{"formula": "Ga3AlP4", "sg": "I-42m", "case": "O on P's site", "xc": "HSE06", "(+1/0) level relative to the valence band maximum [eV]": 1.49, "(+1/0) level's depth below the conduction band minimum [eV]": 0.80, "(0/-1) level relative to the valence band maximum [eV]": 1.60, "(0/-1) level's depth below the conduction band minimum [eV]": 0.69}
{"formula": "NiMg5O6(10-1) slab", "sg": "#12", "case": "NiMg5O6-terminated, with NiMg5O6 beneath", "xc": "r²SCAN+U", "sphere-integrated magnetisation of the outermost nickel atoms [Bohr magnetons]": 1.68}
{"formula": "Zn2Ge3O8(100) slab", "sg": "#12", "case": "Zn-terminated, with 4 O beneath, from the bulk band edges", "xc": "HSE06", "EA [eV]": 3.22}
{"formula": "Ta2LaLi2O7(001) slab", "sg": "#139", "case": "terminated by a half layer of Li, with O beneath", "xc": "r2SCAN", "outward displacement of the outermost Li atoms relative to the slab centre [angstrom]": -0.40}